{"compound": "HgInCl4", "space_group": "P-1", "system": "window: 120 400", "method": "r2SCAN+rVV10", "dominant Raman peak position (120–400 cm⁻¹ window) [cm-1]": 161, "differential Raman cross-section per unit volume of the most intense peak between 120 and 400 cm⁻¹ [10⁻⁹ per cm and steradian]": 294.4, "differential Raman cross-section per unit volume summed over all non-LO lines between 120 and 400 cm⁻¹ [10⁻⁹ per cm and steradian]": 1075.2, "integrated intensity of the strongest Raman peak between 120 and 400 cm⁻¹ relative to the total above 50 cm⁻¹ (LO modes excluded) [%]": 21, "highest Γ-point phonon frequency without LO–TO splitting [cm-1]": 311}
{"compound": "bismuth(III) chloride", "space_group": "P6_3, No. 173", "system": "window: 120 400", "method": "r2SCAN+D4", "dominant Raman peak position (120–400 cm⁻¹ window) [cm-1]": 238, "differential Raman cross-section per unit volume of the most intense peak between 120 and 400 cm⁻¹ [10⁻⁹ per cm and steradian]": 993.8, "differential Raman cross-section per unit volume summed over all non-LO lines between 120 and 400 cm⁻¹ [10⁻⁹ per cm and steradian]": 2345.6, "area of the most intense Raman band in the 120–400 cm⁻¹ range as a percentage of the full-spectrum area [%]": 15, "highest Γ-point phonon frequency without LO–TO splitting [cm-1]": 275}
{"compound": "SrGa2Br6", "space_group": "Pnma", "system": "window: 120 400", "method": "DFT (r2SCAN)", "dominant Raman peak position (120–400 cm⁻¹ window) [cm-1]": 167, "differential Raman cross-section per unit volume of the most intense peak between 120 and 400 cm⁻¹ [10⁻⁹ per cm and steradian]": 474.5, "differential Raman cross-section per unit volume summed over all non-LO lines between 120 and 400 cm⁻¹ [10⁻⁹ per cm and steradian]": 626.5, "area of the most intense Raman band in the 120–400 cm⁻¹ range as a percentage of the full-spectrum area [%]": 44, "highest Γ-point phonon frequency without LO–TO splitting [cm-1]": 319}
{"compound": "NaMgNbO4", "space_group": "P3, No. 143", "method": "DFT (r2SCAN)", "remark": "with a line 96% as strong at 223 cm⁻¹", "dominant Raman peak position (120–400 cm⁻¹ window) [cm-1]": 204}
{"compound": "alpha-lithium iodate", "system": "window: 120 400", "experiment": "highest zone-centre phonon 848 cm⁻¹ (single crystal, E1 polar mode, Raman)", "method": "DFT (r2SCAN)", "dominant Raman peak position (120–400 cm⁻¹ window) [cm-1]": 326, "differential Raman cross-section per unit volume of the most intense peak between 120 and 400 cm⁻¹ [10⁻⁹ per cm and steradian]": 240.0, "differential Raman cross-section per unit volume summed over all non-LO lines between 120 and 400 cm⁻¹ [10⁻⁹ per cm and steradian]": 846.0, "area of the most intense Raman band in the 120–400 cm⁻¹ range as a percentage of the full-spectrum area [%]": 13, "highest Γ-point phonon frequency without LO–TO splitting [cm-1]": 816}
{"compound": "LaTi2O5F", "space_group": "Pnma", "method": "DFT (r2SCAN)", "remark": "with a line 95% as strong at 187 cm⁻¹", "dominant Raman peak position (120–400 cm⁻¹ window) [cm-1]": 251}
{"compound": "Ca2PbCl6", "space_group": "Pnnm", "system": "window: 120 400", "method": "DFT-PBEsol", "dominant Raman peak position (120–400 cm⁻¹ window) [cm-1]": 198, "differential Raman cross-section per unit volume of the most intense peak between 120 and 400 cm⁻¹ [10⁻⁹ per cm and steradian]": 56.6, "differential Raman cross-section per unit volume summed over all non-LO lines between 120 and 400 cm⁻¹ [10⁻⁹ per cm and steradian]": 205.9, "area of the most intense Raman band in the 120–400 cm⁻¹ range as a percentage of the full-spectrum area [%]": 15, "highest Γ-point phonon frequency without LO–TO splitting [cm-1]": 286}